Calculations on MgP<sub>2</sub> (space group I4<sub>1</sub>22) with PET-OMAD-S (machine-learned potential) (remark: without LO-TO splitting) yield a highest Γ-point phonon frequency of 431 cm^-1.